DFT results

* intermetallic UFe4Al8 [I4/mmm]: r2SCAN (remark: without LO-TO splitting) maximum zone-center phonon frequency (no LO-TO splitting) 384 1/cm
* zinc manganese aluminum selenide (ZnMnAl4Se8) [C2], evaluated at temperature T = 300 K: r2SCAN lattice thermal conductivity κL in the a direction 6.4 W m-1 K-1, b-axis lattice thermal conductivity 8.0 W m-1 K-1, κ_lat (c axis) 6.2 W m-1 K-1